Computed values

Calculations on Sr3CuPtO6 (space group C2/c) with r²SCAN yield a number of electrons in occupied 3d states per Cu atom of 9.3, a centroid of the occupied Cu 3d PDOS (E_VBM = 0) of -2.53 eV, a number of electrons in occupied 5d states per Pt atom of 7.6, a centroid of the occupied Pt 5d PDOS (E_VBM = 0) of -3.83 eV, a number of electrons in occupied 2p states per O atom of 5.2 and a centroid of the occupied O 2p PDOS (E_VBM = 0) of -2.86 eV.
Calculations on ordered BaTe0.5S0.5 (space group R-3m) with r²SCAN+rVV10 yield a number of electrons in occupied 5p states per Ba atom of 6.0, a centroid of the occupied Ba 5p PDOS (E_VBM = 0) of -12.39 eV, a number of electrons in occupied 5s states per Te atom of 1.8, a centroid of the occupied Te 5s PDOS (E_VBM = 0) of -9.16 eV, a number of electrons in occupied 5p states per Te atom of 5.4 and a centroid of the occupied Te 5p PDOS (E_VBM = 0) of -0.85 eV.
Calculations on PbZnTi2O6 (space group C2/c) with r²SCAN yield a number of electrons in occupied 6s states per Pb atom of 1.9, a centroid of the occupied Pb 6s PDOS (E_VBM = 0) of -5.43 eV, a number of electrons in occupied 6p states per Pb atom of 0.8, a centroid of the occupied Pb 6p PDOS (E_VBM = 0) of -3.26 eV, a number of electrons in occupied 3d states per Zn atom of 9.9 and a centroid of the occupied Zn 3d PDOS (E_VBM = 0) of -4.72 eV.
With r²SCAN+rVV10, we obtain for C8H8Ag2N6O11Zn (space group P-1) a number of electrons in occupied 4d states per Ag atom of 9.8, a centroid of the occupied Ag 4d PDOS (E_VBM = 0) of -1.74 eV, a number of electrons in occupied 3d states per Zn atom of 10, a centroid of the occupied Zn 3d PDOS (E_VBM = 0) of -4.89 eV, a number of electrons in occupied 2p states per C atom of 2.1 and a centroid of the occupied C 2p PDOS (E_VBM = 0) of -6.48 eV.
With r²SCAN, we obtain for LiTl2SbO6 (space group R3) a number of electrons in occupied 5p states per Sb atom of 1.1, a centroid of the occupied Sb 5p PDOS (E_VBM = 0) of -3.96 eV, a number of electrons in occupied 2p states per O atom of 5.0 and a centroid of the occupied O 2p PDOS (E_VBM = 0) of -1.96 eV.
Calculations on La2Ni5Zn5 (space group Pmmm) with r²SCAN yield a number of electrons in occupied 3d states per Zn atom of 10 and a normalized first moment of the occupied Zn 3d projected density of states about EF of -7.45 eV.
Calculations on BaSrFeO4 (space group Cmcm) with r²SCAN+U yield a number of electrons in occupied 5p states per Ba atom of 5.8, a normalized first moment of the occupied Ba 5p projected density of states about EF of -11.00 eV, a number of electrons in occupied 3d states per Fe atom of 5.6, a normalized first moment of the occupied Fe 3d projected density of states about EF of -6.19 eV, a number of electrons in occupied 2p states per O atom of 5.2 and a normalized first moment of the occupied O 2p projected density of states about EF of -2.52 eV.
Calculations on TaNi2Ru (space group I4/mmm) with r²SCAN yield a number of electrons in occupied 5d states per Ta atom of 4.0, a normalized first moment of the occupied Ta 5d projected density of states about EF of -3.33 eV, a number of electrons in occupied 3d states per Ni atom of 8.7, a normalized first moment of the occupied Ni 3d projected density of states about EF of -2.28 eV, a number of electrons in occupied 4d states per Ru atom of 7.4 and a normalized first moment of the occupied Ru 4d projected density of states about EF of -3.00 eV.